## InGaZnO4 (amorphous, low density, 5.53 g/cm³), O atom (bonded to 1 In and 3 Zn at 1.90 to 2.20 Å), pristine structure from quench run 5
HSE06 on r2SCAN geometries results
remark: such values missed their lab check; a learned potential made the glass
electric quadrupole coupling constant C_Q of the O-17 nucleus: 2.88 MHz

## a-In–Ga–Zn–O with cation ratio In:Ga:Zn = 3:1:1, O atom (bonded to 3 In and 1 Ga; 3.27 Å from the defect) at interstitial H (charge -1; as H on metal; nearest metals Zn at 1.7 Å, In at 1.9 Å, Zn at 2.5 Å, Ga at 3.0 Å and In at 3.1 Å)
r2SCAN meta-GGA results
remark: such values missed their lab check; a learned potential made the glass; usually not the lowest form at this charge; the sign means little, as η is near 1
electric quadrupole coupling constant C_Q of the O-17 nucleus: -2.55 MHz
EFG tensor asymmetry: 0.90

## a-In–Ga–Zn–O with cation ratio In:Ga:Zn = 3:1:2, O atom (bonded to 1 In and 2 Zn at 1.92 to 2.04 Å), pristine structure from quench run 7
LAK on r2SCAN geometries results
remark: such values missed their lab check; a learned potential made the glass
electric quadrupole coupling constant C_Q of the O-17 nucleus: 2.79 MHz